Computed values

β-Si$_3$N$_4$(0001) slab terminated by 6.0 NH$_2$ and 6.0 NH per square nanometer of surface, surface N atom (bonded to 2 Si, and to Hf of the adsorbate; 1.4 Å below the adsorbate-free surface's top heavy atom) beside the adsorbed product of the step Hf-N-H* + SiH2I2 → Hf-N-SiH2I* + HI (earlier: HfCl4 binds at N-H and loses Cl as HCl, then NH3 replaces the grafted group's Cl with NH2, releasing HCl (three times)), surface coverage 0.67 nm⁻²; r2SCAN+rVV10 (remark: the product may have lower forms); nitrogen–silicon bond length: 1.69 Å; substrate–adsorbate bond distance d(N–Hf): 2.16 Å